Calculated properties

Crystal	Symmetry	Functional	Result
PbMgSe2	Pmmn	r2SCAN	ε_∞ 9.98
Ni4Be3Ge	Im-3m	r2SCAN	V/N 9.7 A^3/atom
Y2RuSi3	P6/mmm	r2SCAN+rVV10	net spin moment 0.00 Bohr magnetons per atom
Hf2ON2	Immm	r2SCAN	ε_∞ 6.39; lowest optical phonon frequency ω_opt(Γ) 108 cm^-1; wavenumber of the highest vibrational mode at the Brillouin zone center with TO–LO splitting 748 cm^-1; mean polar phonon frequency 117 cm^-1